Computed values

AlInP2 (space group P-4m2), point defect K_{In}
functional: HSE
nearest-neighbour distance d_NN of K (neighbour: P), charge +1: 2.92 angstrom
K displacement from the ideal lattice site, charge state +1: 0.97 angstrom
nearest-neighbour distance d_NN of K (neighbour: P), charge 0: 2.85 angstrom
K displacement from the ideal lattice site, charge state 0: 0.97 angstrom
nearest-neighbour distance d_NN of K (neighbour: P), charge -1: 2.80 angstrom
K displacement from the ideal lattice site, charge state -1: 0.54 angstrom

4H-SiC (space group P63mc), As_{Si}-Mg_{Si}, 4H polytype, charge 0, spin 1/2, on the quasi-cubic site of Si and the quasi-cubic site of Si, about C1 symmetry, nucleus: C with 4 Si at 1.88 to 1.90 Å, 2.87 Å from the atom with the most spin, the higher in isotropic coupling's size of 2 such
functional: r²SCAN on HSE06 geometries
remark: in a test radical the isotropic part was over 25% off the all-electron value
¹³C Fermi contact term a: 19.2 MHz
dipolar ¹³C hyperfine coupling constant T (A∥ = a_iso + 2T): 6.72 MHz

uncoated GaN(10-10) substrate, ordered monolayer of the phosphonic acid C11H25O3P (R-PO(OH)2 → RPO3H* + H*, R = undecyl, H* on a surface anion)
functional: BEEF-vdW on rev-vdW-DF2 geometries
remark: not checked against measurements; a small difference, which magnifies errors; at one density or more, protons moved, so the layer isn't quite the equation's product
reaction energy per additional molecule as coverage goes from 2.43 to 3.04 nm⁻² (negative if favourable): -5.8 eV
reaction energy per additional molecule as coverage goes from 3.04 to 4.06 nm⁻² (negative if favourable): -2.1 eV

elementary step Ru(C2H5)Cp(CO)2* → Ru(CH3CH)Cp(CO)2* + H* on the Ru(10-15) surface precovered with 8.9 CO species per nm², in-plane cell area 1.69 nm²
functional: rev-vdW-DF2
carbon-hydrogen distance in the activated complex (bond being broken): 1.48 angstrom
magnitude of the TS imaginary frequency with the slab atoms held fixed: 671 1/cm
transition-state net Bader charge of the adsorbate: -0.45 e
ZPE correction to the forward barrier: -0.16 eV

baddeleyite-type HfO2, La_{Hf}-La_{Hf}, charge -1, spin 1/2, about C1 symmetry, nucleus: La with 7 O at 2.24 to 2.44 Å, part of the defect, 4.36 Å from the atom with the most spin
functional: r²SCAN on HSE06 geometries
remark: this charge is never the stable one
∫(ρ↑ − ρ↓) dV over the atom's Voronoi cell: 0.002 electrons

atomic oxygen adsorbed on the Ir(111) surface at a cyclopentadienyl precoverage of 1.2 nm⁻², in-plane cell area 1.61 nm²
functional: RPBE//rev-vdW-DF2
remark: the same calculation in rev-vdW-DF2 missed its lab check on clean surfaces
formation energy relative to H2O(g) and H2(g): 0.89 eV

interstitial O near the interface of amorphous Al2O3 on amorphous InGaZnO4, 0.5 Å into the amorphous InGaZnO4 from interface 2, bonded to 1 O + 1 Zn at charge +2, bonded to 1 Al + 2 In + 1 Zn at charge -2
functional: HSE
remark: one site in one model; a metastable level; this method missed its lab check; includes rebonding
E − E_V of amorphous InGaZnO4 for the vertical +1 → 0 transition: 3.30 eV
relaxation energy after the vertical transition from charge +1 to 0: 1.69 eV
E − E_V of amorphous InGaZnO4 for the vertical 0 → +1 transition: 0.22 eV
relaxation energy after the vertical transition from charge 0 to +1: 1.39 eV
mass-weighted distortion ΔQ (+1/0): 8.4 amu^½ Å

C54-TiSi2(111) surface step Ti(CH3)Cl3(a) → Ti(CH2)Cl3(a) + H(a) (Si-terminated, 3.7 N(CH3)2/nm² preadsorbed), in-plane cell area 1.36 nm²
functional: r²SCAN+rVV10//rev-vdW-DF2
remark: the same calculation in rev-vdW-DF2 missed its lab check on clean surfaces' barriers; the barrier may be far too high, as the path may not begin at the reactant's lowest pose
activation energy (E_a) relative to the adsorbed reactant state: 1.27 eV
E_TS − E(gas-phase reactant): 0.68 eV

Al/W(100) (single adatom)
functional: GGA-PBEsol
remark: the same calculation in r2SCAN+rVV10 missed its lab check on metal adatoms
E_ads (vs. isolated atom, negative = bound): -5.184 eV

first-order saddle point on the gas-phase protolysis pathway from SnCl4 + PH3 to Sn(PH2)Cl3 + HCl, along the singlet reaction coordinate
functional: ωB97X-D3(BJ)
imaginary frequency ν‡ (absolute value): 1056 1/cm
internuclear distance R(Cl–P) of the additional bond between the two reactant fragments: 2.98 angstrom
order of the additional chlorine-phosphorus bond between the two reacting species from Mayer analysis: 0.14
Hirshfeld partial charge summed over the first reactant's atoms: -0.31 e

reaction Ru(CO)2* → Ru(CO)* + CO* on Ru/Si-terminated CsCl-type RuSi(110) precovered with 8.2 SiCl per nm², in-plane cell area 0.97 nm²
functional: rev-vdW-DF2
remark: this method puts whole depositions too far uphill; the surface itself rearranges; the layer rearranges into a higher form than its reference, and a lower one may exist; the layer rearranges into a lower form than its reference; the layer has a lower arrangement that the search missed; the search may have missed a lower arrangement of the layer; the layer is metastable
ΔE_rxn (species adsorbed separately): -2.77 eV

low-density amorphous InGaZnO4 (5.24 g/cm³), H atom (neighbours Ga at 1.53 Å (which has 3 O), Zn at 2.08 Å (3 O); nearest O at 2.12 and 2.71 Å) at an O vacancy with one H 3.9 Å away (charge 0; as H on metal; the missing O was bonded to 1 In, 2 Ga and 1 Zn; the metals nearest to the vacant site are In at 2.0 Å, Zn at 2.3 Å, Zn at 2.4 Å, In at 2.6 Å and Zn at 3.5 Å)
functional: HSE06 on r²SCAN geometries
remark: a learned potential made the glass; it may ionize in a larger cell; this form is never the stable one in HSE06
s-orbital spin population in the atom's PAW sphere: 0.002 electrons

amorphous GaZnO_x (Ga/Zn = 1/1), O atom (bonded to 1 Ga and 3 Zn; 3.33 Å from the defect) at an O vacancy (charge 0; the missing O was bonded to 2 Ga and 1 Zn; nearest metals Ga at 1.4 Å, Zn at 1.9 Å, Ga at 2.0 Å, Ga at 3.3 Å and Ga at 3.4 Å)
functional: LAK on r²SCAN geometries
remark: such values missed their lab check; a learned potential made the glass
oxygen-17 quadrupolar coupling C_Q: -3.38 MHz

Ag_Ti substitutional defect in amorphous TiB2, averaged over the different sites
functional: PBEsol on r²SCAN geometries
remark: not checked against measurements; a learned potential made the glass
substitution energy relative to bulk Ag and bulk Ti: 3.35 eV

In interstitial near the amorphous Al2O3/amorphous InGaZn4O7 interface, 4.6 Å into the amorphous Al2O3 from interface 1, bonded to 5 O at charge +3, bonded to 1 Al + 3 O at charge +1
functional: TASK
remark: one site in one model; includes a wider rearrangement of the stack; not converged with the cell's size; the same calculation in HSE06 missed its lab check
effective correlation energy U (negative for negative-U behavior), charge state +2: -0.81 eV

the gas-phase dissociation Ni(OH)(dmap) → Ni(dmap) + OH, dmap: 1-dimethylamino-2-propoxo
functional: ωB97M-V//ωB97X-D3(BJ)
remark: not checked against measurements
bond dissociation energy at 0 K: 4.14 eV

OSiMe3- and OH-terminated amorphous SiO2 (2.1 and 2.1 per nm², respectively), Cl atom (bonded to Hf; Cl-Hf 2.40 Å; one of 2 alike) of intact adsorbed HfCl4, areal coverage of 0.69 per square nanometer
functional: r²SCAN ΔSCF on r²SCAN+rVV10 geometries
remark: its lab check passed, but had no case like this; one small patch, and a learned potential made the glass; the surface is metastable, as it has a lower form
BE(Cl 2p3/2) relative to E_vac of the surface prior to adsorption (single-line experimental calibration): 203.14 eV

antipolar orthorhombic Pbca Hf0.75Zr0.25O2 with a barium cation fraction of 6.25% and a compensating oxygen-vacancy concentration of 3.12% of O sites, zero pressure, one Hf23Zr7Ba2O62 SQS
functional: DFT-LDA
remark: not checked against measurements
pseudocubic short-axis length: 4.952 angstrom
pseudocubic lattice parameter b_pc, with a_pc ≤ b_pc ≤ c_pc: 5.067 angstrom
longest pseudocubic lattice parameter: 5.229 angstrom

HfZrO4 (space group Pc), F on O's site next to N on O's site, polar orthorhombic phase, Hf and Zr in alternate (001) planes, charge -1, spin 1/2, on the O site with 1 Hf and 2 Zr at a mean 2.11 Å and the O site with 2 Hf and 2 Zr at a mean 2.19 Å, about C1 symmetry, nucleus: F with 2 Zr at 2.17 to 2.33 Å and 1 Hf at 2.25 Å, part of the defect, 2.17 Å from the atom with the most spin
functional: PBEsol on HSE06 geometries
∫(ρ↑ − ρ↓) dV over the atom's Voronoi cell: 0.014 electrons

Au/Mo(100) (single adatom)
functional: transition-state theory on r²SCAN+rVV10 with PBEsol's prefactor
remark: this method missed its lab check on barriers; the slab's magnetism may be an artefact
rate constant k_hop(25 °C) per path, easiest direction: 2600 s⁻¹
rate constant k_hop(100 °C) per path, easiest direction: 150000 s⁻¹
rate constant k_hop(250 °C) per path, easiest direction: 1.5e+07 s⁻¹
rate constant k_hop(400 °C) per path, easiest direction: 1.9e+08 s⁻¹

cation-terminated In0.5Ga0.5As(001)/Al2O3 heterostructure, O atom (bonded to 2 Al at 1.71 to 2.11 Å and 1 Ga at 1.85 Å; 1.5 Å from the defect's centre; 0.9 Å into the amorphous Al2O3 from the interface) at an O vacancy (charge +2; at the interface) in a stack
functional: HSE
remark: one small model of the interface; the alloy is an ordered stand-in
ground-state IAO charge of O: -0.85 e

Ni(Me-amd)2 adsorbed on Al-terminated NiAl(100), Me-amd: N,N'-dimethylacetamidinate
functional: rev-vdW-DF2
remark: some starts fell apart, so it may be short-lived
longest C-C bond length in the adsorbate: 1.53 angstrom
Ni–C bond distance in the adsorbate: 2.09 angstrom

hydroxylated (0001) slab of hexagonal La2O3 (OH coverage: 10.0 nm⁻²), surface O atom (bonded to H and 3 La; donating an H bond to F; 0.2 Å below the adsorbate-free surface's top heavy atom) beside reacted ClF3 (split into ClF2 (on La) and F (on La)), areal coverage of 0.83 per square nanometer
functional: HSE06 ΔSCF on r²SCAN+rVV10 geometries
remark: its lab check passed, but had no case like this; one of several forms of this termination; the surface is metastable, as it has a lower form; other products may be lower; a little less sure, as it converged slowly
BE(O 1s) relative to E_vac of the surface prior to adsorption (single-line experimental calibration): 533.77 eV

clean InAs(001) with the β2(2×4) reconstruction, reaction In(CH3)3(g) → In(CH3)2* + CH3* (dissociative adsorption) at the two atoms of one dimer (bare As and bare As), for a top dimer in a 2.96 nm² periodic cell
functional: transition-state theory on RPBE//r²SCAN+rVV10
remark: r2SCAN+rVV10 missed its lab check on barriers; a barrierless path may exist
log₁₀ of the rate of crossing the barrier from the gas, per free site, in s⁻¹, at p = 1 Torr and T = 400 °C: -9.2
log₁₀ of the rate of crossing the barrier from the gas, per free site, in s⁻¹, at p = 1 Torr and T = 550 °C: -7.3
log₁₀ of the rate of crossing the barrier from the gas, per free site, in s⁻¹, at p = 1 Torr and T = 700 °C: -6.0

zinc blende GaAs (space group F-43m), point defect Si_{i}, ground-state configuration along the migration path
functional: GGA-PBEsol
remark: a rival form or path lies close; the same calculation in r2SCAN missed its lab check
relaxation volume ΔV_rel of the 0 charge state: 24.8 Å^3

gaseous SeHBr, name: bromohydridoselenium
functional: binary-encounter-Bethe (BEB) theory on G0W0 levels//ωB97X-D3(BJ)
remark: not checked against measurements
total electron ionization cross section at 10 eV: 0.155 Å²
total electron ionization cross section at 12 eV: 0.740 Å²
total electron ionization cross section at 15 eV: 2.29 Å²
total electron ionization cross section at 20 eV: 4.68 Å²
total electron ionization cross section at 30 eV: 7.45 Å²
total electron ionization cross section at 50 eV: 9.15 Å²

periclase (MgO), B_{Mg}-Ga_{Mg}, charge 0, atom: O with 1 B at 1.38 Å and 3 Mg at 2.02 to 2.25 Å, 1.4 Å from the defect
functional: HSE06 ΔSCF on r²SCAN geometries
remark: such values missed their lab check
binding-energy shift of the O 1s photoemission peak from its position in the defect-free material: 1.02 eV

Ge(100)-(2×1), with one H on each dimer atom, etch step (*Ge)2(*GeH)Ge(NH2) + HF(g) → (*Ge)2GeF(NH2) + *GeH2 (HF breaking the Ge-Ge dimer bond), 1.28 nm² cell
functional: HSE06-D3(BJ)//r²SCAN+rVV10
remark: not checked against measurements
adsorption energy E_ads before reaction (negative = exothermic): -0.71 eV
ΔE_rxn from isolated reactants to product: -0.47 eV

the gas-phase ligand exchange Pt(CH2CHCH2)2 + Ga(CH3)3 → Pt(CH2CHCH2)(CH3) + Ga(CH2CHCH2)(CH3)2
functional: PW6B95-D3(BJ)//ωB97X-D3(BJ)
remark: not checked against measurements; a lower saddle may exist
ΔH‡ (298 K, singlet path, vs. separated reactants): 43.6 kJ mol⁻¹

Al7BN8 (space group Cm), point defect Sc_{Al}, alloy with ordered site occupancy, 4b crystallographic site with 4 adjacent nitrogen atoms, 1.90 Å away on average
functional: DD-RSH-CAM
emission FWHM at 300 K for hole capture in charge state -1: 0.77 eV

the reaction 2 MoOCl4(g) + 4 SiH3Cl(g) → MoSi2(s) + MoO2Cl2(g) + 2 SiCl2(g) + 3 Cl2(g) + 6 H2(g)
functional: ωB97M(2) with measured sublimation enthalpies and rev-vdW-DF2's formation energy of the solid
remark: the same calculation in ωB97M-V missed its lab check
enthalpy of reaction at 298 K: 6.51 eV

the reaction HCOOH* → HCO* + OH* on Pt(111)
functional: RPBE//rev-vdW-DF2
activation energy (E_a) relative to the adsorbed reactant state: 1.13 eV
E_TS − E(gas-phase reactant): 1.16 eV